First-principles data

| Compound | System | Theory | Remark | Result |
|---|---|---|---|---|
| the gas-phase reaction RuO4 + Si(NH2)3 → RuO3 + Si(O)(NH2)3 | second reactant: a molecular model of a K centre, which is a threefold Si with an unpaired electron; surface modeled: silicon nitride | ωB97X-D3(BJ) | - | R_Ru–O (reacting bond in reactant 1) 1.66 Å; Mayer bond order of the reacting Ru-O bond in the first reactant 1.58; atomic charge of Ru in the first reactant from Hirshfeld population analysis 1.07 e |
| gas-phase silylation Ru(acac)2(CO)2 + SiH4 → Ru(SiH3)(acac)(CO)2 + Hacac | Hacac: acetylacetone (enol), acac: acetylacetonate | ωB97X-D3(BJ) | - | R_Ru–O (reacting bond in reactant 1) 2.05 Å; Mayer bond order of the reacting Ru-O bond in the first reactant 0.96; atomic charge of Ru in the first reactant from Hirshfeld population analysis 0.45 e; r(H-Si) for the reacting bond of reactant 2 1.48 Å; MBO(H–Si) for the reacting bond in the second reactant 0.96 |
| gaseous Ru(OAc)2⁻ | doublet, anion of: bis(acetato)ruthenium | ωB97X-D3(BJ) | - | distance between the central Ru atom and a coordinating O atom 2.152 Å; smallest angle between two Ru–O bonds at the same Ru atom 61 deg; maximum bond angle θ(O-Ru-O) 180 deg |
| the gas-phase reaction Ru(cyclo[CHCHCHCHN])(EtCp) + C6H5OH → Ru(OC6H5)(EtCp) + cyclo[CHCHCHCHNH] | second reactant: a molecular model of a phenolic hydroxyl; surface modeled: an oxidised carbon mask, or a resist | ωB97X-D3(BJ) | the new group bends back onto the metal, which a surface may not allow | r_Ru–O (new bond in product 1) 2.03 Å; Mayer bond index for the Ru-O bond formed in the first product 0.56; charge on Ru in the first product from Hirshfeld population analysis 0.33 e |
| gaseous RuOBr | name: bromooxoruthenium | ωB97X-D3(BJ) | a ground state's spin is unsure | Ru–O separation 1.662 Å; Ru–Br separation 2.359 Å; bromine–ruthenium–oxygen angle 123 deg |
| gaseous Ru(dmamp)2 | dmamp: 1-dimethylamino-2-methyl-2-propoxo | PBE0-D3(BJ) | - | interatomic distance between the central ruthenium atom and the oxygen atom of the ligand 1.963 Å; interatomic distance between the central ruthenium atom and the nitrogen atom of the ligand 2.124 Å; IAO atomic charge at the Ru center 0.74 e; QTAIM charge on the central Ru 1.04 e |
| gaseous RuO3F⁻ | triplet, anion of: fluorotrioxoruthenium | ωB97X-D3(BJ) | - | distance between the central Ru atom and a coordinating O atom 1.712 Å; Ru–F separation 1.901 Å; fluorine–ruthenium–oxygen angle 103 deg; ∠O–Ru–O 115 deg |
| gaseous RuO3F⁺ | singlet, cation of: fluorotrioxoruthenium | ωB97X-D3(BJ) | - | distance between the central Ru atom and a coordinating O atom 1.624 Å; Ru–F separation 1.775 Å; fluorine–ruthenium–oxygen angle 109 deg; ∠O–Ru–O 110 deg |
| the gas-phase reaction Ru(C2H5)Cp(CO)2 + B(OH)(OSiH3)2 → Ru(OB(OSiH3)2)Cp(CO)2 + C2H6 | second reactant: a molecular model of boron's hydroxyl; surface modeled: silica | ωB97X-D3(BJ) | - | r_Ru–O (new bond in product 1) 2.04 Å; Mayer bond index for the Ru-O bond formed in the first product 0.55; charge on Ru in the first product from Hirshfeld population analysis 0.41 e; H-C bond length in the second product (bond formed by the reaction) 1.10 Å; H–C Mayer bond order in the second product (new bond) 0.98 |
| gaseous Ru(acac)2(CO)⁺ | doublet, cation of: bis(acetylacetonato)(carbonyl)ruthenium | ωB97X-D3(BJ) | - | distance between the central Ru atom and a coordinating O atom 1.968 Å; distance between the central Ru atom and a coordinating C atom 1.821 Å; smallest C–Ru–O bond angle 94 deg; maximum C-Ru-O angle 95 deg; smallest angle between two Ru–O bonds at the same Ru atom 88 deg; maximum bond angle θ(O-Ru-O) 171 deg |
| gas-phase ligand exchange Ru(acac)2(CO)2 + Si2H6 → RuH(acac)(CO)2 + CH3C(O)CHC(CH3)OSiH2SiH3 | acac: acetylacetonate | ωB97X-D3(BJ) | - | R_Ru–O (reacting bond in reactant 1) 2.05 Å; Mayer bond order of the reacting Ru-O bond in the first reactant 0.96; atomic charge of Ru in the first reactant from Hirshfeld population analysis 0.45 e; r(Si-H) for the reacting bond of reactant 2 1.49 Å; MBO(Si–H) for the reacting bond in the second reactant 0.95; reaction-site Si charge in the second reactant from Hirshfeld population analysis 0.2 e |
| gaseous RuO2Cl2 | name: dichlorodioxoruthenium | ωB97X-D3(BJ) | - | distance between the central Ru atom and a coordinating O atom 1.639 Å; distance between the central Ru atom and a coordinating Cl atom 2.213 Å; ∠Cl–Ru–Cl 91 deg; chlorine–ruthenium–oxygen angle 108 deg; ∠O–Ru–O 128 deg |